{"compound": "bare θ-TaN(0001), ending in Ta", "system": "etch step CHF3(g) → CF (on 3 Ta) + F (on 1 Ta) + F (on 3 Ta) + H (on 1 Ta), where that H hasn't left its own atom, but only leans on the surface (CHF3 breaking its C-F bond), 0.89 nm² cell", "method": "RPBE//r²SCAN+rVV10", "remark": "not checked against measurements; its electronic state is in doubt; the surface is metastable, as it has a lower form", "pre-reaction adsorption energy, negative for a bound state [eV]": 0.27, "product energy with respect to the separated reactants [eV]": -3.90}
{"compound": "monoclinic HfO2", "space_group": "P21/c", "system": "La–Nb complex (LaHf–NbHf), charge state -1, total spin 1/2, approximate point group C1", "method": "r²SCAN on HSE06 geometries", "total spin population on the Hf atoms [electrons]": 0.06, "total spin population on the La atoms [electrons]": 0.00, "total spin population on the Nb atoms [electrons]": 0.73, "total spin population on the O atoms [electrons]": 0.21}
{"compound": "amorphous InGaO_x (In/Ga = 3/1)", "system": "In atom (bonded to 6 O at 2.07 to 2.49 Å), defect-free, melt-quenched sample 8", "method": "r²SCAN with semicore states", "remark": "such values missed their lab check, which had only other elements; a learned potential made the glass; the sign means little, as η is near 1", "nuclear quadrupole interaction constant C_Q(¹¹⁵In) [MHz]": -246}
{"compound": "amorphous InGaO_x (In/Ga = 1/2)", "system": "Ga atom (bonded to 4 O; 3.10 Å from the defect) at interstitial H (charge +1; as a hydroxyl; nearest metals Ga at 2.5 Å, In at 2.6 Å, Ga at 2.6 Å, In at 2.7 Å and In at 2.9 Å)", "method": "HSE06 on r²SCAN geometries", "remark": "such values missed their lab check; a learned potential made the glass", "C_Q(⁷¹Ga) [MHz]": -22.9}
{"compound": "rutile TiO2", "space_group": "P42/mnm", "system": "Co-for-Ti substitution (CoTi), charge +1, spin 1, about C1 symmetry, nucleus: Ti with 6 O at 1.82 to 2.17 Å, 2.17 Å from the atom with the most spin", "method": "HSE06", "remark": "hardly checked against measurements for such a metal; this charge is never the stable one", "A_iso(⁴⁷Ti) [MHz]": 1.36, "⁴⁷Ti anisotropic hyperfine coupling b (A∥ = a + 2b) [MHz]": -0.10}
{"compound": "gas-phase reaction Ti(CH3O)2I2 + CH3OH → Ti(CH3O)3I + HI", "method": "ωB97M-V//ωB97X-D3(BJ)", "remark": "this method missed its lab check on activation energies; the saddle lies below the separated products", "activation enthalpy at 298 K relative to the separated reactants on the singlet surface [kJ/mol]": -5.5}
{"compound": "near-interface oxygen vacancy in a-HfO2/a-Al2O3", "system": "at a depth of 0.9 Å in amorphous Al2O3 from interface 1, with 2 Al and 1 Hf nearest neighbors", "method": "HSE06", "remark": "one site in one model; a lower structure may be missing; this method missed its lab check; includes rebonding", "mass-weighted distortion ΔQ (+2/0) [amu^½ Å]": 18.3}
{"compound": "surface reaction CCHN_ads → CHC_ads + N_ads on CoSi2(110), Co/Si termination", "method": "harmonic transition-state theory on rev-vdW-DF2", "remark": "this method missed its lab check on barriers", "log10 of the forward rate constant in s⁻¹ at 200 °C": 2.2, "log10 of the forward rate constant in s⁻¹ at 300 °C": 4.1, "log10 of the forward rate constant in s⁻¹ at 400 °C": 5.5, "log10 of the reverse reaction rate per site in s⁻¹ at unit coverages and 300 °C": 8.8}
{"compound": "the aqueous cleavage of the In-P bond of In(OH)2(H2O)-PH2 (a cluster model of InP) by HF", "system": "1 further explicit water, etchant at 1 mol/L, a path on which the metal first binds the new group", "method": "LC-ωPBE-D3(BJ)/SMD//B3LYP-D4", "remark": "this method missed its lab check; the change with temperature is unreliable; the metal has fewer neighbors than in many solids, so may react far more easily than its film; the metal may hold too few waters; ωB97M-V's barriers on metals are below measured ones", "common logarithm of the transition-state theory (TST) rate per bond per second in 1 molar etchant at 80 °C": 1.3}
{"compound": "AlCu3", "space_group": "Pmmn", "system": "unsupported Ø 0.98 nm nanowire with [001] axial orientation, made, stoichiometry Al7Cu21, 28 atoms per cell along the wire, b longer than a, T = 300 K, current ∥ wire axis", "method": "RPBE on rescaled r²SCAN geometries", "remark": "not checked against measurements; very sensitive to the Fermi level", "conductance in the ballistic limit [G₀]": 5.17, "specific ballistic conductance Gb/A [×10¹⁵ S/m²]": 0.508, "bulk-normalized ballistic conductance per area": 0.543, "conductivity relative to bulk at the same constant relaxation time": 0.362}
{"compound": "first-order saddle point on the gas-phase protolysis pathway from W(CH3)4(NH2)2 + NH3 to W(CH3)3(NH2)3 + CH4", "system": "along the singlet reaction coordinate", "method": "ωB97X-D3(BJ)", "H···C separation in the nascent bond [Å]": 1.36, "Mayer bond order (MBO) of the H–C bond being formed": 0.50}
{"compound": "amorphous In-Ga oxide (In:Ga = 2:1)", "system": "O atom (of a hydroxyl; neighbours In at 2.18 Å (which has 6 O), Ga at 2.24 Å (6 O), In at 2.25 Å (6 O); H at 0.979 Å; 0.98 Å from the defect) at interstitial H (charge +1; as a hydroxyl; nearest metals Ga at 2.6 Å, In at 2.7 Å, In at 2.8 Å, In at 2.8 Å and Ga at 3.1 Å)", "method": "HSE06 on r²SCAN geometries", "remark": "such values missed their lab check; a learned potential made the glass", "C_Q(¹⁷O) [MHz]": -5.83, "electric field gradient asymmetry parameter": 0.70}
{"compound": "fluorinated bixbyite-type In2O3(111) with 3.4 F atoms/nm² in bridge sites", "system": "F atom (in F5Mo; bonded to Mo; one of 3 alike) of reacted MoF6 (split into F5MoO (with O from the slab, on In) and F (on In)), at a coverage of 0.56/nm²", "method": "r²SCAN+rVV10", "remark": "other products may be lower", "bonded F–Mo distance [Å]": 1.83, "height h above the top non-H atom of the adsorbate-free slab [Å]": 3.0}
{"compound": "borosilicate glass with an atomic ratio B:Si = 4:15 (modeled as Si30B8O72)", "system": "one NH3 molecule, at one cell's bottleneck, in a ring of 7 Si, 1 B and 8 O atoms, centred 2.19 Å from the nearest atom of the undisturbed glass, closest contact H to O 2.04 Å", "method": "r²SCAN on r²SCAN+rVV10 geometries", "remark": "not checked against measurements; the glass is a bond-switching model; a lower path may be missing", "activation energy for permeation, from the gas phase to the top of the easiest path through the glass [eV]": 1.07, "overall diffusion barrier along the optimal minimum-energy path (MEP) through the glass, referenced to the lowest-energy site [eV]": 1.92}
{"compound": "pristine (110) facet of Ta", "system": "ordered monolayer of the alkyne C20H38 (R-C≡CH → RCC* + ½ H2, R = octadecyl), molecular coverage 4.35 nm⁻², 1 per periodic cell", "method": "rev-vdW-DF2", "remark": "this kind of calculation missed its lab check; such changes were mostly too negative", "WF shift vs. uncoated substrate [eV]": -1.00}
{"compound": "Co adatom defect on a suspended 1T-SnS2 monolayer", "method": "HSE06", "remark": "at one charge the adatom has sunk in, nearly as a split interstitial; the defect holds the carrier little better than the perfect sheet does; a charge is only barely stable; such values missed their lab check", "double donor level (2+/+) above Ev [eV]": 0.18, "double donor level (2+/+) below Ec [eV]": 2.34, "(+2/+1) charge transition level relative to the vacuum level [eV]": -7.26}
{"compound": "RhSi", "space_group": "Pnma", "system": "P diffusing interstitially, equilibrium configuration P replacing Si (host Si ejected), highest transition state on the [010] path, 6 Rh and 4 Si nearest neighbours, Si sublattice displaced off ideal sites", "method": "r2SCAN", "remark": "rough, from a coarse k-mesh", "relaxation volume ΔV_rel [Å³]": 16.1}
{"compound": "amorphous InGaZnO4 (cooled at 3 K/ps)", "system": "O atom (bonded to 1 In and 2 Ga; 2.71 Å from the defect) at an O vacancy holding one H (charge -1; as H on metal; the missing O was bonded to 2 In and 1 Zn; nearest metals In at 1.8 Å, In at 1.9 Å, Zn at 2.2 Å, Ga at 3.3 Å and Zn at 3.5 Å)", "method": "LAK on r²SCAN geometries", "remark": "such values missed their lab check; a learned potential made the glass; it may ionize in a larger cell; metals trap two of the electrons, and in HSE06 such forms are almost never as stable as charge +1", "C_Q(¹⁷O) [MHz]": 5.27}
{"compound": "beta-Si3N4", "system": "Mg–Si complex (MgSi–SiN), nitrogen site having 3 silicon neighbours, mean distance 1.74 Å, excess of spin-up over spin-down worth 1 μB at charge +2 and 0 μB at charge +1, charge +1 relaxed to a metastable form", "method": "HISS", "remark": "it has rearranged away from the named sites; this method missed its lab check", "double donor level (2+/+) above Ev [eV]": 3.72, "double donor level (2+/+) below Ec [eV]": 2.91}
{"compound": "aqueous oxidation of the Si-Sb bond of SiH2(OH)-SbH2 (a cluster model of antimony-doped silicon) by H2O2 with F⁻", "system": "nonconcerted oxidation, 3 additional explicit H₂O, 1 M preformed etchant complex", "method": "ωB97M-V/SMD//B3LYP-D4", "remark": "this method missed its lab check; the change with temperature is unreliable", "largest free energy barrier at 80 °C measured from the reactants or any preceding minimum [kJ/mol]": 77.5, "decadic logarithm of the Eyring–Polanyi rate per bond in s⁻¹ at 80 °C with the pre-formed etchant complex at 1 mol dm⁻³": 1.4}
{"compound": "amorphous InGaO_x (In/Ga = 1/1)", "system": "In atom (with a share of the trapped electrons; neighbours O at 2.10, 2.11 and 2.13 Å; nearest metal In at 2.76 Å; 1.49 Å from the defect) at an O vacancy with one H 3.4 Å away (charge -1; as H on metal; the missing O was bonded to 3 In and 1 Ga; the metals nearest to the vacant site are In at 1.5 Å, In at 2.0 Å, Ga at 2.2 Å, In at 3.3 Å and Ga at 3.6 Å)", "method": "HSE06 on r²SCAN geometries", "remark": "such values missed their lab check, which had only other elements; a learned potential made the glass; metals trap two of the electrons, and in HSE06 such forms are almost never as stable as charge +1", "nuclear quadrupole interaction constant C_Q(¹¹⁵In) [MHz]": -252, "electric field gradient asymmetry parameter": 0.75}
{"compound": "Cl loss from SiH2Cl2* to give SiH2Cl* and Cl* on the Si-terminated (110) facet of Mo3Si already carrying 5.9 I adatoms per nm²", "system": "periodic surface cell of 1.35 square nanometres", "method": "optB88-vdW//rev-vdW-DF2", "remark": "not checked against measurements; an adsorbed state may be short-lived", "reaction energy for separately adsorbed reactants and products [eV]": 1.43}
{"compound": "a Si dangling bond (backed by two Si and one Ge) near the interface of HfO2/SiO2 on Si0.75Ge0.25(001) strained to Si", "system": "0.4 Å into the Si0.75Ge0.25 from interface 1, the upper (001) face of Si0.75Ge0.25 against SiO2, total charge 0, reaction: Si-H + H2O → Si-OH + H2", "method": "RPBE", "remark": "one path at one site in one model; not checked against measurements", "EIS − [E(neutral passivated site) + E(H2O, gas)] [eV]": -0.98}
{"compound": "N-doped Pca2₁ Hf0.5Zr0.5O2 with N substituting on 3.12% of the anion sublattice and compensating O vacancies on 1.56% of O sites", "system": "(111) film, 0% epitaxial strain, one Hf16Zr16O61N2 SQS supercell", "method": "r²SCAN+rVV10", "mean Born effective charge on Hf atoms [e]": 5.21, "mean Born effective charge on Zr atoms [e]": 5.28, "mean Born effective charge on O atoms [e]": -2.65, "mean Born effective charge on N atoms [e]": -3.11}
{"compound": "pristine iridium (111) substrate", "system": "surface Ir atom (bonded to 9 Ir, and to Hf of the adsorbate; 0.1 Å above the adsorbate-free surface's top heavy atom; one of 2 alike) beside intact adsorbed HfCp(NMe2)3, at a coverage of 0.98/nm²", "method": "r²SCAN+rVV10", "remark": "partly dissociated, with a bond stretched by over 18%", "minimum Ir–Ir bond length [Å]": 2.63, "Ir-Ir bond length (max) [Å]": 2.83, "substrate–adsorbate bond distance d(Ir–Hf) [Å]": 2.76}
{"compound": "an adatom of S on free-standing monolayer InSe", "method": "HSE06", "remark": "not checked against measurements", "binding energy of the free neutral atom to the sheet (positive if bound) [eV]": 1.69}
{"compound": "ordered Ga0.125Al0.875N", "space_group": "Cm", "system": "Au-for-Ga substitution (AuGa), alloy with ordered site occupancies", "method": "r2SCAN", "Bader charge on Au for defect charge state q = +2 [e]": 0.80, "Bader charge on Au for defect charge state q = +1 [e]": 0.66, "Bader charge on Au for defect charge state q = 0 [e]": 0.50, "Bader charge on Au for defect charge state q = -1 [e]": 0.28, "Bader charge on Au for defect charge state q = -2 [e]": 0.01}
{"compound": "interface model of monoclinic HfO2(001) on a-SiO2", "system": "Si atom (bonded to 3 O at 1.70 to 1.91 Å; 0.0 Å from the defect's centre; 1.4 Å into the amorphous SiO2 from the interface) at a regular Si atom (as a self-trapping site) (charge -2; 1.4 Å into the amorphous SiO2 from the interface) in a stack", "method": "HSE06 ΔSCF", "remark": "atoms' shifts narrowly missed their lab check; one small model of the interface; atoms move off their sites; the frozen core made Si's shifts 12% too large in test molecules", "Si 2p core-level shift relative to the same atom in the defect-free structure [eV]": -1.96}
{"compound": "one V atom on a free-standing 1H-MoSe2 sheet with an isolated Mo vacancy", "method": "HSE06+rVV10 on r²SCAN+rVV10 geometries", "remark": "not checked against measurements; leaving the opening costs more", "permeation barrier across the sheet, referenced to the lowest-energy site [eV]": 5.53}
{"compound": "amorphous In-Ga-Zn oxide (In:Ga:Zn = 1:3:6)", "system": "O atom (neighbours Ga at 1.94 Å (which has 4 O), Zn at 2.00 Å (4 O), Zn at 2.05 Å (3 O), Zn at 2.10 Å (3 O); 2.64 Å from the defect) at interstitial H (charge -1; as H on metal; nearest metals Zn at 1.6 Å, Zn at 1.7 Å, Zn at 2.9 Å, Zn at 3.1 Å and Zn at 3.2 Å)", "method": "r²SCAN ΔSCF", "remark": "not checked against measurements; a learned potential made the glass; usually not the lowest form at this charge; includes a lasting rearrangement of the glass; without the cell's charged background, about 0.2 eV higher per unit of positive charge", "O 1s core-level binding energy shift relative to the O average in the defect-free film [eV]": 0.10}
{"compound": "dicobalt hexacarbonyl tert-butylacetylene adsorbed on Si0.5Ge0.5(100)-(2×1), with one Cl on each dimer atom", "system": "associative (non-dissociative) adsorption at 0.41 nm⁻²", "method": "r²SCAN+rVV10", "remark": "one random arrangement of the alloy", "energy cost of deforming the surface to its adsorbed geometry [eV]": 0.01, "E_def(adsorbate) [eV]": 0.02, "E_int between the deformed adsorbate and surface [eV]": -0.66, "adsorption energy contribution from nonlocal vdW correlation [eV]": -0.49}
{"compound": "the reaction SiCl4* → SiCl3* + Cl* on Si-terminated tetragonal WSi2(112) precovered with 7.2 N per nm²", "system": "1.24 nm² cell", "method": "harmonic transition-state theory on r²SCAN+rVV10//rev-vdW-DF2", "remark": "the same calculation in rev-vdW-DF2 missed its lab check on clean surfaces' barriers; the barrier may be too high, as the path starts above the reactants' lowest state; the saddle has no imaginary mode on a rigid slab; the surface itself rearranges; the layer rearranges into a higher form than its reference, and a lower one may exist", "log10 of the reactive sticking coefficient at 300 °C, neglecting site blocking by the layer": -12.5}